Calculated properties

Crystal	Case	Functional	Remark	Result
amorphous InGaZnO4 cooled from the melt at 270 K/ps	Ga atom (bonded to 4 O; 3.59 Å from the defect) at interstitial H (charge -1; as H on metal; nearest metals Zn at 1.7 Å, In at 1.9 Å, Ga at 2.9 Å, In at 3.1 Å and Ga at 3.5 Å)	r2SCAN	such values missed their lab check; a learned potential made the glass; usually not the lowest form at this charge; includes a lasting rearrangement of the glass; the sign means little, as η is near 1	gallium-71 quadrupolar coupling C_Q -12.8 MHz; EFG asymmetry parameter η 0.98
a-GaZnO (Ga:Zn = 5:1)	Ga atom (bonded to 5 O; 3.50 Å from the defect) at an O vacancy holding one H (charge +1; as H on metal; the missing O was bonded to 3 Ga; nearest metals Ga at 1.8 Å, Ga at 2.0 Å, Ga at 2.0 Å, Zn at 3.2 Å and Ga at 3.4 Å)	LAK on r2SCAN geometries	such values missed their lab check; a learned potential made the glass; includes a lasting rearrangement of the glass	gallium-71 quadrupolar coupling C_Q 36.8 MHz